r2SCAN predicts that the (11-20) surface of B2NP (R3m) (10.1 Å film) has an ionization energy of 4.90 eV.
PBE gives an isolated sheet of BiSbBr6 an ionization energy of 6.87 eV.